* KBiZr2O6 (C2/m, #12): PBE direction-averaged hole mass mh (harmonic mean) 0.718 m0